Computed values

crystal	case	functional	remark	shortest bond from adsorbate H to surface Hf [Å]	largest change in Si-H bond length on adsorption [Å]	largest change in Si-C bond length on adsorption [Å]
SiHMe3 adsorbed on fluorinated monoclinic HfO2(-111), with 18.3 F per nm²	adsorbed without dissociation, 0.76/nm²	r²SCAN+rVV10	the surface is metastable, as it has a lower form; a bond of the surface opens	2.15	0.052	-0.016